First-principles data

Task: estimate the r2SCAN meta-GGA result for NbVFe (Imma).
Answer: density 8.044 g cm⁻³, avg. NN distance rNN 2.541 Å, a 4.897 Å, unit-cell parameter b 5.061 Å, lattice parameter c 6.653 Å and average nearest-neighbor distance at the 6-coordinate V site 2.431 Å

Task: estimate the DFT (PBEsol) result for rhombohedral In₆GaAlAs₈ (indium gallium aluminum arsenide) (#160).
Answer: shear modulus (VRH average) 28.71 GPa, Young's modulus E in the Hill approximation 74.00 GPa, elastic constant C11 101.4 GPa, elastic constant C12 39.19 GPa, elastic constant C13 33.15 GPa and elastic constant C33 111.4 GPa